DFT results

| compound | space group | system | method | remark | result |
|---|---|---|---|---|---|
| α-cristobalite SiO2(101) with 4.9 single silanols per nm² | - | band of the rock of CH3 bonded to Si (the highest in wavenumber of 3 such; 3 modes per cell) at the reacting site before the step O-SiMe3* + [AlMe2(OiPr)]2 → O-Al2Me3(OiPr)2* + SiMe4 (earlier: SiMe3(NMe2) binds at O-H and loses NMe2 as HNMe2), 1.6 nm² cell | r²SCAN+rVV10 | such values missed their lab check in r2SCAN+rVV10 | harmonic wavenumber (intensity-weighted mean) 856 cm-1; harmonic wavenumber with D in place of H 750 cm-1 |
| wurtzite GaN | - | Mn–B defect pair (Mn(Ga)–B(Ga)), charge +1, C1 symmetry, local vibrational mode: the 5th highest of 10, in a phonon gap | DFT (r2SCAN) | its lab check passed, but had no case like this | harmonic wavenumber 514 cm-1; harmonic wavenumber (¹⁰B in place of ¹¹B at the defect's B) 516 cm-1 |
| 2H-WSe₂ | P6₃/mmc, no. 194 | H–O defect pair (Hᵢ–O(Se)), 2H polytype, at the measured lattice, charge 0, C3v symmetry, local vibrational mode: the highest of 4, mainly a stretch of O-H | hybrid DFT (HSE06) | - | harmonic wavenumber (72-site cell, one k-point) 3344 cm-1 |
| otherwise adsorbate-free Si(001)(2×1) | - | band of the bend of SiH bonded to two Ge and Si (the lower in wavenumber of 2 such; one mode per cell) at the reacting site after the step SiH2* → SiH* + H* (bridging neighbouring atoms of two dimers in one row (Ge and Ge)), 2.4 nm² cell | DFT (PBEsol) | the product may have lower forms | harmonic wavenumber 435 cm-1 |
| wurtzite AlN | P6₃mc, no. 186 | H–vacancy defect pair (Hᵢ–Va(Al)), charge -1, C1 but nearly Cs symmetry, local vibrational mode: the 2nd highest of 3, a bend or wag of H across its bond to N | DFT (r2SCAN) | - | harmonic wavenumber 1021 cm-1; harmonic wavenumber (¹⁵N in place of ¹⁴N at an N 1.03 Å from the defect's H) 1018 cm-1 |
| HfZrO₄ | Pc, no. 7 | Sc–N defect pair (Sc(Hf)–N(O)), polar orthorhombic phase, Hf and Zr in alternate (001) planes, charge +2, at a 3-fold site of O, C1 symmetry, local vibrational mode: the only one | PBEsol at r²SCAN's lattice | its lab check passed, but had no case like this | harmonic wavenumber 934 cm-1 |
| β-Si₃N₄(0001) (NH₂: 6.0 nm⁻², NH: 6.0 nm⁻²) | - | band of the Si-Cl stretch of Cl bonded to Si (one mode per cell) at the reacting site after the step N-H* + SiMe3Cl → N-SiMe2Cl* + CH4, 1.5 nm² cell | rev-vdW-DF2 | such values missed their lab check in r2SCAN+rVV10; the product may have lower forms; less sure, as it couples to atoms that were held | harmonic wavenumber 446 cm-1 |
| bixbyite Y₂O₃ | - | Si–Ge defect pair (Si(Y)–Ge(Y)), charge -2, C1 symmetry, local vibrational mode: the highest of 3, mainly a stretch of O-Si | PBEsol at r²SCAN's lattice | its lab check passed, but had no case like this | harmonic wavenumber 820 cm-1 |
| 2H-MoS₂ | P6₃/mmc, no. 194 | Nb–N defect pair (Nb(Mo)–N(S)), 2H polytype, at the measured lattice, charge -1, Cs symmetry, local vibrational mode: the highest of 4 | DFT (r2SCAN) | - | harmonic wavenumber 601 cm-1; harmonic wavenumber (¹⁵N in place of ¹⁴N at the defect's N) 583 cm-1 |
| germanium (001) (clean, 2x1 reconstruction) | - | band of the Si-C stretch of CH3 bonded to Si (mixed with the wag of SiH2 bonded to C and Ge; one mode per cell) at the reacting site after the step SiH3CH3(g) → SiH2CH3* + H* (at the two atoms of one dimer (bare Ge and bare Ge)), 2.6 nm² cell | r²SCAN+rVV10 | the product may have lower forms | harmonic wavenumber 706 cm-1; harmonic wavenumber with D in place of H 629 cm-1 |
| hydroxylated monoclinic HfO₂(001) (bridging OH density 7.6 nm⁻²) | - | band of the antisymmetric Si-C stretch of CH3 bonded to Si (mixed with the rock of CH3 bonded to Si; 2 modes per cell) at the reacting site after the step O-H* + SiMe3(NMe2) → O-SiMe3* + HNMe2, 1.1 nm² cell | rev-vdW-DF2 | such values missed their lab check in r2SCAN+rVV10; the product may have lower forms | harmonic wavenumber (intensity-weighted mean) 664 cm-1 |
| monoclinic ZrO2 | P21/c | N on O's site next to Y on Zr's site, charge +3, at a 3-fold site of O, C1 symmetry, local vibrational mode: the 2nd highest of 2, an asymmetric O-N-O stretch | DFT (r2SCAN) | its lab check passed, but had no case like this | harmonic wavenumber 934 cm-1; harmonic wavenumber (¹⁵N in place of ¹⁴N at the defect's N) 915 cm-1 |
| bare α-Al2O3(0001) | - | band of the C-H stretch of CH3 bonded to Si (the higher in wavenumber of 2 such; one mode per cell) at the reacting site after the step SiMe3Cl → SiMe3* + Cl*, 1.4 nm² cell | DFT (PBEsol) | such values missed their lab check in r2SCAN+rVV10; other bonds also changed, which the equation doesn't show; the product may have lower forms | harmonic wavenumber 2966 cm-1 |
| hydroxylated hexagonal La2O3(0001), with 10.0 OH per nm² | - | band of the bend of OH bonded to three La (the 4th highest in wavenumber of 4 such; one mode per cell) at the reacting site after the step O-H* + O-HfCl3* → (O)2HfCl2* + HCl (earlier: HfCl4 binds at O-H and loses Cl as HCl), 1.2 nm² cell | rev-vdW-DF2 | such values missed their lab check in r2SCAN+rVV10; one of several forms of this termination; the product may have lower forms; less sure, as it couples to atoms that were held | harmonic wavenumber 444 cm-1 |
| cubic BAs | F-43m | Si on B's site next to interstitial H, charge 0, C3v symmetry, local vibrational mode: the 2nd highest of 4, a bend or wag of H across its bond to Si, 2-fold degenerate | PBEsol at r²SCAN's lattice | - | harmonic wavenumber (64-site cell, one k-point) 1045 cm-1 |
| clean (110) surface of molybdenum | - | band of the bend of CH bonded to two C and O (mixed with the C-C stretch of CH3 bonded to C; the lower in wavenumber of 2 such; one mode per cell) at the reacting site after the step AlMe2(OiPr) → AlMe(OiPr)* + Me*, 1.1 nm² cell | rev-vdW-DF2 | such values missed their lab check in r2SCAN+rVV10; the product may have lower forms | harmonic wavenumber 1264 cm-1 |
| W(110) covered by half a monolayer of O in 3-fold hollow sites with (2×1) periodicity | - | band of the W-O stretch of O bonded to Hf and three W (mixed with the Hf-O stretch of O bonded to Hf and three W; Hf-O stretch of O bonded to Hf and two W; the highest in wavenumber of 3 such; one mode per cell) at the reacting site after the step HfCl4 → HfCl3* + Cl*, 1.1 nm² cell | DFT (PBEsol) | such values missed their lab check in r2SCAN+rVV10; the product may have lower forms | harmonic wavenumber 559 cm-1 |
| 2H-WS2 | P63/mmc | Cl on S's site next to interstitial H, 2H polytype, at the measured lattice, charge 0, Cs symmetry, local vibrational mode: the 2nd highest of 6, a bend or wag of H across its bonds to W and Cl | DFT (r2SCAN) | - | harmonic wavenumber 786 cm-1; harmonic wavenumber (D in place of the defect's H) 569 cm-1 |
| 4H-SiC | P6₃mc, no. 186 | F–P defect pair (Fᵢ–P(Si)), 4H polytype, charge 0, Cs symmetry, local vibrational mode: the 2nd highest of 2 found about its light atoms, mostly of atoms other than the defect's P and F, in a phonon gap | PBEsol at r²SCAN's lattice | its lab check passed, but had no case like this; further local modes may be missing | harmonic wavenumber 665 cm-1 |
| clean (111) surface of iridium | - | band of the O-C stretch of CH3 bonded to O (one mode per cell) at the reacting site before the step OMe* + H* → MeOH (earlier: MeOH dissociates at a bond to H), 1.0 nm² cell | rev-vdW-DF2 | such values missed their lab check in r2SCAN+rVV10 | harmonic wavenumber 1003 cm-1 |
| InGaZnO₄ (amorphous, surface OH: 6.9 nm⁻²) | - | band of the antisymmetric Zn-O stretch of O bonded to Al and two Zn (mixed with the skeletal bend at Al bonded to two Cl and two O; one mode per cell) at the reacting site before the step O-AlCl2* + H2O → O-AlCl(OH)* + HCl (earlier: AlCl3 monomer binds at O-H and loses Cl as HCl), 1.2 nm² cell | DFT (PBEsol) | such values missed their lab check in r2SCAN+rVV10; one small patch, and a learned potential made the glass | harmonic wavenumber 464 cm-1 |
| clean (0001) surface of ruthenium | - | band of the skeletal bend at CH bonded to two C, Pt and Ru (the lower in wavenumber of 2 such; one mode per cell) at the reacting site after the step Pt(MeCp)Me3 → C9H15Pt* + H* (Pt(MeCp)Me3 dissociates at a C-H bond of the ring's methyl), 1.0 nm² cell | DFT (PBEsol) | such values missed their lab check in r2SCAN+rVV10; the product may have lower forms | harmonic wavenumber 462 cm-1 |
| cubic ZnS | - | vacancy–Al defect pair (Va(Zn)–Al(Zn)), charge -1, Cs symmetry, local vibrational mode: the 2nd highest of 5 found about its light atoms | RPBE at r²SCAN's lattice | the defect has a further local mode, which wasn't calculated | harmonic wavenumber (64-site cell, one k-point) 416 cm-1 |
| bare Co(0001) | - | band of the up-and-down vibration of H bonded to three Co (one mode per cell) at the reacting site after the step aniline → NHPh* + H* (aniline dissociates at a bond to H), 0.8 nm² cell | rev-vdW-DF2 | such values missed their lab check in r2SCAN+rVV10; the product may have lower forms | harmonic wavenumber 1133 cm-1 |